Calculated properties

Cr₁₃Mo₃ [Amm2]; DFT (r2SCAN); mean atomic volume 13 Å³ per atom
HfTiC2 [R-3m], compare: mixture; RPBE against the same mixture relaxed again; energy above the competing-phase mixture (RPBE) 45 meV atom⁻¹
CrCd₁₅Cu₃₂O₆₄ [C2]; r2SCAN+U; formation energy from the elements -0.9 eV atom⁻¹
Ti₃Ba₃O₈ [P1̄], (100) surface plane; r2SCAN+U; energy change upon CO adsorption on a metal or metalloid ion -1.80 eV
GaNiLi₂ [F4̄3m], (110) surface plane, spin-unpolarized; DFT (r2SCAN); surface energy per unit area 1.0 J m⁻²
SrPb2Cl6 [Pnnm]; hybrid DFT (HSE06); computed energy band gap 4.5 eV
Ra7Ca2Mn3V2O20 [R-3m]; r2SCAN+U; energy to create one oxygen vacancy on a crystal facet 4.94 eV
ZrSn15S32 [R-3m]; r2SCANh; computed energy band gap 2.0 eV
PuCdO₄ [Cmmm]; DFT (r2SCAN); incompressibility 127 GPa
Si2ON2 [Cmc21], Te on Si's site; r2SCAN, against HSE06's band edges; donor energy level below the bottom of the conduction band 5.01 eV; defect acceptor level above the valence band edge 4.36 eV; deepest defect level measured from the nearest band edge 2.25 eV
FeB-type YCu [Pnma], (210) surface; DFT (r2SCAN); vacuum work function 3.4 eV
Ta₃Te₂ [I4/mmm]; r2SCAN+rVV10; shear modulus G 33 GPa; elastic modulus 86 GPa
AlCu₂BSe₄ [I4̄]; r2SCAN+rVV10; density 5.26 g/cm^3; energy above the lowest-energy combination of other phases 31 meV atom⁻¹; E_coh 4.09 eV atom⁻¹
MoYC₂ [Pnma]; DFT (r2SCAN); shear modulus G 112 GPa; elastic modulus 284 GPa
TiAg₂Tl₂S₄ [P4₂/mcm]; r2SCAN+rVV10; computed energy band gap 1.4 eV
chalcopyrite ZnGeSb2 [I-42d], interstitial Ni; the study of a defect (r2SCAN, against HSE06's band edges); defect formation enthalpy at mid-gap EF under the growth conditions most favourable to the defect 1.66 eV; midgap interstitial formation energy E_form relative to the elemental phase 1.13 eV